{"formula": "yttrium indium nitride Y2InN", "sg": "Cmcm, No. 63", "xc": "r2SCAN", "computed band gap [eV]": 0.0}
{"formula": "Zr2VTe6", "sg": "C2/m", "xc": "r2SCAN+rVV10", "absolute local spin moment on V including SOC [μB]": 1.87}
{"formula": "Tl3Mn2UTe6", "sg": "C2/m", "xc": "r2SCAN+rVV10", "energy above the hull (EAH) [meV/atom]": 15, "E_coh per atom [eV per atom]": 3.49, "ρ [g/cm³]": 7.67, "spin-orbit-corrected formation energy per atom [eV per atom]": -0.551}
{"formula": "Hf2Ti4In2N", "sg": "I4/mmm", "xc": "r2SCAN", "shortest Ti–N distance [Å]": 2.12, "shortest Hf–N distance [Å]": 2.24, "shortest Ti–In distance [Å]": 2.99}